amorphous Ga2O3, Ga atom (bonded to 5 O; to 6 O without the defect; 2.13 Å from the defect) at an O vacancy holding one H (charge +1; as H on metal; the missing O was bonded to 4 Ga; nearest metals Ga at 1.8 Å, Ga at 2.1 Å, Ga at 2.2 Å, Ga at 2.3 Å and Ga at 3.4 Å) by HSE06 on r2SCAN geometries (remark: such values missed their lab check; a learned potential made the glass) → C_Q (e²qQ/h) of ⁷¹Ga -20.4 MHz
InGaZnO4 in the amorphous phase, Ga atom (bonded to 5 O at 1.93 to 1.97 Å), pristine, quenched model 4 by r²SCAN (remark: such values missed their lab check; a learned potential made the glass) → C_Q (e²qQ/h) of ⁷¹Ga 16.6 MHz, quadrupolar asymmetry parameter η_Q 0.25
non-crystalline In–Ga–Zn oxide with [In]:[Ga]:[Zn] = 1:3:2, Ga atom (bonded to 4 O at 1.80 to 1.89 Å) (the highest in coupling of 4 such), pristine, quenched model 4 by r2SCAN with semicore states (remark: such values missed their lab check; a learned potential made the glass) → C_Q (e²qQ/h) of ⁷¹Ga -13.7 MHz